According to a collision-limit estimate on CCSD(T)//PBE0-D3(BJ), the gas-phase reaction TaCpCl4 → TaCl4 + Cp (remark: not checked against measurements) has a log10 of an upper bound on the high-pressure rate constant in s⁻¹ (200 °C) of -9.9, a log10 of an upper bound on the high-pressure rate constant in s⁻¹ (300 °C) of -4.5 and a log10 of an upper bound on the high-pressure rate constant in s⁻¹ (400 °C) of -0.7.
At the a collision-limit estimate on ωB97M-V//PBE0-D3(BJ) level, the gas-phase reaction AlCl3(NH2Me) → AlCl3 + MeNH2 (remark: not checked against measurements) shows a log10 of an upper bound on the high-pressure rate constant in s⁻¹ (200 °C) of -1.0, a log10 of an upper bound on the high-pressure rate constant in s⁻¹ (300 °C) of 2.3 and a log10 of an upper bound on the high-pressure rate constant in s⁻¹ (400 °C) of 4.6.
At the a collision-limit estimate on r2SCAN-D4//PBE0-D3(BJ) level, the gas-phase reaction [AlH2(SH)]2 → 2 AlH2(SH) (remark: not checked against measurements) shows a log10 of an upper bound on the high-pressure rate constant in s⁻¹ (200 °C) of 1.1, a log10 of an upper bound on the high-pressure rate constant in s⁻¹ (300 °C) of 4.2 and a log10 of an upper bound on the high-pressure rate constant in s⁻¹ (400 °C) of 6.4.
At the a collision-limit estimate on CCSD(T)//PBE0-D3(BJ) level, the gas-phase reaction GaCl2(OMe) → GaCl(OMe) + Cl (remark: not checked against measurements) shows a log10 of an upper bound on the high-pressure rate constant in s⁻¹ (200 °C) of -28.4, a log10 of an upper bound on the high-pressure rate constant in s⁻¹ (300 °C) of -20.5 and a log10 of an upper bound on the high-pressure rate constant in s⁻¹ (400 °C) of -14.9.
According to a collision-limit estimate on CCSD(T)//PBE0-D3(BJ), the gas-phase reaction SnH2(NMe3) → SnH2 + NMe3 (remark: not checked against measurements) has a log10 of an upper bound on the high-pressure rate constant in s⁻¹ (200 °C) of 5.8, a log10 of an upper bound on the high-pressure rate constant in s⁻¹ (300 °C) of 7.7 and a log10 of an upper bound on the high-pressure rate constant in s⁻¹ (400 °C) of 9.1.
According to a collision-limit estimate on PBE0-D3(BJ), the gas-phase reaction Zr(NMe2)4(py) → Zr(NMe2)4 + pyridine (py: pyridine) (remark: not checked against measurements; at the collision or kT/h limit) has a log10 of an upper bound on the high-pressure rate constant in s⁻¹ (200 °C) of 13.0.
At the a collision-limit estimate on ωB97M-V//PBE0-D3(BJ) level, the gas-phase reaction AlCl2(NHtBu) → AlCl2 + NHtBu (remark: not checked against measurements) shows a log10 of an upper bound on the high-pressure rate constant in s⁻¹ (200 °C) of -26.9, a log10 of an upper bound on the high-pressure rate constant in s⁻¹ (300 °C) of -18.7 and a log10 of an upper bound on the high-pressure rate constant in s⁻¹ (400 °C) of -13.0.
According to a collision-limit estimate on CCSD(T)//PBE0-D3(BJ), the gas-phase reaction Ti(NMe2)(OiPr)3 → Ti(NMe2)(OiPr)2 + OiPr (remark: not checked against measurements) has a log10 of an upper bound on the high-pressure rate constant in s⁻¹ (200 °C) of -27.0, a log10 of an upper bound on the high-pressure rate constant in s⁻¹ (300 °C) of -18.6 and a log10 of an upper bound on the high-pressure rate constant in s⁻¹ (400 °C) of -12.8.
At the a collision-limit estimate on ωB97M-V//PBE0-D3(BJ) level, the gas-phase reaction Hf(NMe2)3(OH) → Hf(NMe2)3 + OH (remark: not checked against measurements) shows a log10 of an upper bound on the high-pressure rate constant in s⁻¹ (200 °C) of -44.7, a log10 of an upper bound on the high-pressure rate constant in s⁻¹ (300 °C) of -34.0 and a log10 of an upper bound on the high-pressure rate constant in s⁻¹ (400 °C) of -26.4.
According to a collision-limit estimate on ωB97M-V//PBE0-D3(BJ), the gas-phase reaction SiCl3(OH) → SiCl2(OH) + Cl (remark: not checked against measurements) has a log10 of an upper bound on the high-pressure rate constant in s⁻¹ (200 °C) of -34.8, a log10 of an upper bound on the high-pressure rate constant in s⁻¹ (300 °C) of -25.7 and a log10 of an upper bound on the high-pressure rate constant in s⁻¹ (400 °C) of -19.3.
At the a collision-limit estimate on PBE0-D3(BJ) level, the gas-phase reaction SbMe2(NH2) → SbMe2 + NH2 (remark: not checked against measurements) shows a log10 of an upper bound on the high-pressure rate constant in s⁻¹ (200 °C) of -11.7, a log10 of an upper bound on the high-pressure rate constant in s⁻¹ (300 °C) of -6.6 and a log10 of an upper bound on the high-pressure rate constant in s⁻¹ (400 °C) of -3.1.
According to a collision-limit estimate on r2SCAN-D4//PBE0-D3(BJ), the gas-phase reaction Ba(OiPr)2 → Ba(OiPr) + OiPr (remark: not checked against measurements) has a log10 of an upper bound on the high-pressure rate constant in s⁻¹ (200 °C) of -23.3, a log10 of an upper bound on the high-pressure rate constant in s⁻¹ (300 °C) of -16.0 and a log10 of an upper bound on the high-pressure rate constant in s⁻¹ (400 °C) of -10.8.
According to a collision-limit estimate on ωB97M-V//PBE0-D3(BJ), the gas-phase reaction AlH2(NEt2) → AlH2 + NEt2 (remark: not checked against measurements) has a log10 of an upper bound on the high-pressure rate constant in s⁻¹ (200 °C) of -24.9, a log10 of an upper bound on the high-pressure rate constant in s⁻¹ (300 °C) of -17.3 and a log10 of an upper bound on the high-pressure rate constant in s⁻¹ (400 °C) of -11.9.
At the a collision-limit estimate on CCSD(T)//PBE0-D3(BJ) level, the gas-phase reaction [Mg(vinyl)2]2 → 2 Mg(vinyl)2 (remark: not checked against measurements) shows a log10 of an upper bound on the high-pressure rate constant in s⁻¹ (200 °C) of 3.9, a log10 of an upper bound on the high-pressure rate constant in s⁻¹ (300 °C) of 6.6 and a log10 of an upper bound on the high-pressure rate constant in s⁻¹ (400 °C) of 8.6.
At the a collision-limit estimate on CCSD(T)//PBE0-D3(BJ) level, the gas-phase reaction SiH2(NH3) → SiH2 + NH3 (remark: not checked against measurements) shows a log10 of an upper bound on the high-pressure rate constant in s⁻¹ (200 °C) of 5.4, a log10 of an upper bound on the high-pressure rate constant in s⁻¹ (300 °C) of 7.4 and a log10 of an upper bound on the high-pressure rate constant in s⁻¹ (400 °C) of 8.8.
According to a collision-limit estimate on PBE0-D3(BJ), the gas-phase reaction GeH3F → GeH3 + F (remark: not checked against measurements) has a log10 of an upper bound on the high-pressure rate constant in s⁻¹ (200 °C) of -38.8, a log10 of an upper bound on the high-pressure rate constant in s⁻¹ (300 °C) of -29.1 and a log10 of an upper bound on the high-pressure rate constant in s⁻¹ (400 °C) of -22.2.